Computed values

Crystal & Space group & Method & Remark & E$_{mix}$ (ref. VRuPt$_{2}$ and VRuCo$_{2}$, both P4/mmm) [meV per atom] \\
\hline
PtCoRuV & Pmmm & AM05 & doubtful: it includes the strain energy of another functional's geometry & -34.85 \\